{"compound": "NHNH adsorbate on Mo(110)", "method": "optB88-vdW//rev-vdW-DF2", "remark": "the same calculation in rev-vdW-DF2 missed its lab check on binding energies", "ΔG_ads (harmonic approximation, 200 °C, 10 Pa) [eV]": -2.36, "ΔG_ads (harmonic approximation, 300 °C, 10 Pa) [eV]": -2.10, "ΔG_ads (harmonic approximation, 400 °C, 10 Pa) [eV]": -1.84}
{"compound": "hydroxylated m-ZrO2(-111) (per nm²: 2.3 terminal OH, 2.3 μ-OH, 2.3 H2O)", "system": "band of the O-H stretch of OH bonded to Zr (3 modes per cell), cell area 1.3 nm²", "method": "r2SCAN+rVV10", "remark": "such values missed their lab check in r2SCAN+rVV10", "intensity-weighted average harmonic wavenumber [1/cm]": 3793, "Morse-corrected vibrational frequency [1/cm]": 3606, "harmonic wavenumber with deuterium substituted for hydrogen [1/cm]": 2760}
{"compound": "SiGe (F-43m) with Sn on 0.926% of the Ge sites (2.2×10²⁰ cm⁻³)", "system": "ordered alloy, periodic array of neutral dopants, at the undoped r2SCAN lattice, no spin-orbit coupling", "method": "r²SCAN", "remark": "the same calculation in HSE06 missed its lab check", "computed doped-minus-undoped band gap difference using the host-like band edges [eV]": -0.006}
{"compound": "decomposition of adsorbed SiH3N(C(CH3)(NCH(CH3)2))(CH(CH3)2) to adsorbed SiH2N(C(CH3)(NCH(CH3)2))(CH(CH3)2) and an adsorbed hydrogen atom on the Ni/Si-terminated (111) surface of NiSi", "method": "rev-vdW-DF2", "remark": "this method missed its lab check", "forward activation barrier from the adsorbed reactant [eV]": 0.21, "transition-state energy relative to the gas-phase reactant [eV]": -1.15}
{"compound": "gas-phase dissociation InCl2(OPh) → InCl2 + OPh", "method": "r2SCAN-D4//ωB97X-D3(BJ)", "remark": "not checked against measurements", "D_0 [eV]": 2.02}
{"compound": "perovskite SrHfO3 with 6 Ca for Sr in 8 formula units", "system": "one quasi-random cell, stress-free", "method": "HSE06 on r2SCAN+rVV10 geometries", "remark": "not checked against measurements", "ΔE_f w.r.t. 0.25 SrHfO3 + 0.75 CaHfO3 (both perovskite) [meV per formula unit]": 38.7}
{"compound": "gas-phase dissociative ionization e⁻ + HNMe2 → NHMe⁺ (rearranged) + CH3 + 2 e⁻", "system": "parent molecule: dimethylamine", "method": "PBE0-D3(BJ)//ωB97X-D3(BJ)", "thermodynamic threshold energy at 0 K [eV]": 9.42}
{"compound": "gas-phase reaction SeH(OSiMe3) → Se + SiMe3(OH)", "method": "ωB97M-V//PBE0-D3(BJ)", "remark": "not checked against measurements", "ΔH_rxn at 298 K [kJ/mol]": 81.6, "Gibbs free energy change of the reaction at 298 K and 1 bar [kJ/mol]": 45, "Gibbs free energy change of the reaction at 500 K and 1 bar [kJ/mol]": 20, "Gibbs free energy change of the reaction at 700 K and 1 bar [kJ/mol]": -6}